Q: What does vdW-DF-cx give for AuCu3-type UAl3?
A: The spin moment of U is 1.98 μB.